Crystal, Space group, Case, Functional, Remark, Result
"dmbd (2,3-dimethylbutadiene) H-loss step Ru(dmbd)(CO)3* → Ru(CH3C(CH)C(CH2)CH3)(CO)3* + H* on Ru(0001) precovered with 7.5 NH per nm²", -, "1.59 nm² cell, dmbd: 2,3-dimethylbutadiene", rev-vdW-DF2, this method missed its lab check on clean surfaces' barriers; the layer has a lower arrangement that the search missed, TS energy vs. gas-phase reactant -1.88 eV
"Ca and Hf co-doped wurtzite AlN (8.33% and 8.33% of cation sites, respectively)", -, "(0001) film at 0% biaxial strain, one quasi-random Al40Ca4Hf4N48 cell, uniform polarization reversal through the layered hexagonal structure", r2SCAN+rVV10, -, mean displacement of the anion sublattice relative to the cation sublattice 1.144 Å; path-averaged dynamical charge of the anion -3.00 e
α-cristobalite SiO2(101) with 2.4 OSiMe3 and 2.4 OH per nm², -, "band of the O-H stretch of OH bonded to Si (2 modes per cell) at the reacting site before the step O-H* + HfCl4 → O-HfCl3* + HCl, 1.6 nm² cell", r2SCAN+rVV10, not checked against measurements; one of several forms of this termination, IR intensity per cell from the dynamic dipole normal to the surface 12 km/mol
second intermediate in the aqueous cleavage of the Si-Si bond of Si(OH)3-SiF3 (a cluster model of silicon) by HF, -, "3 further explicit waters, etchant at 1 mol/L, associative path; at this point: with the bond broken and a new group on the center", ωB97M-V/SMD//B3LYP-D4, -, IAO charge on the central Si atom 2.01 e; leaving-silicon IAO charge 1.06 e; Si-F Wiberg bond order (new bond) 0.63
wurtzite aluminum nitride, "P63mc, No. 186", "substitutional Os on the Al site (Os_Al), net spin 3 μB at charge -2 and 2 μB at charge -3", DD-r2SCAN, such values missed their lab check, photoluminescence linewidth at 0 K for recombination of a valence-band hole with the defect in charge state -3 0.47 eV
monoclinic zirconia, -, "Sc–vacancy defect pair (Sc_Zr–V_O), charge 0, spin 1/2, on the O site with 3 Zr at a mean 2.09 Å, about C1 symmetry, nucleus: O with 2 Zr at 2.03 to 2.06 Å and 1 Sc at 2.13 Å, 3.62 Å from the atom with the most spin", PBEsol on HSE06 geometries, -, isotropic ¹⁷O HFCC -7.77 MHz; anisotropic ¹⁷O hyperfine coupling constant b (A∥ = a + 2b) -1.89 MHz; CQ(¹⁷O) 0.78 MHz; site spin magnetisation (Voronoi-cell integration) 0.032 electrons
α-alumina, -, "Mo interstitial defect (Mo_i), charge +2, spin 1, about S6 symmetry, nucleus: O with 4 Al at 1.86 to 1.99 Å, 3.3 Å from the atom with the most spin, mean of 6 alike", HSE06, -, isotropic ¹⁷O HFCC 0.41 MHz; anisotropic ¹⁷O hyperfine coupling constant b (A∥ = a + 2b) -0.23 MHz; CQ(¹⁷O) 2.38 MHz; quadrupole asymmetry parameter 0.26; site spin magnetisation (Voronoi-cell integration) 0.002 electrons
β-Si3N4(0001) surface with 6.0 NH2/nm² and 6.0 NH/nm², -, "reaction B-N-H* + AlMe3 → B-N-AlMe2* + CH4 (next cycle's ligand exchange; following N-H* + BCl3 → N-BCl2* + HCl and then N-BCl2* + NH3 → N-BCl(NH2)* + HCl and then N-BCl(NH2)* + NH3 → N-B(NH2)2* + HCl; the grafted B is bonded to one NH of the surface), 1.50 nm² cell", HSE06-D3(BJ)//r2SCAN+rVV10, -, "computed thin-slab band gap including surface states before the reaction 4.17 eV; E_HOMO − E_vac of the slab before the reaction step -4.92 eV; E_LUMO of the slab vs. vacuum (before the step) -0.75 eV; computed E_LUMO − E_HOMO of the thin slab in the TS configuration (surface states counted) 4.36 eV; computed band gap of the thin slab after the reaction step (surface states included, any gas-phase product removed) 4.67 eV; position of the slab's highest filled level on the vacuum scale following the reaction and release of any volatile product -5.66 eV"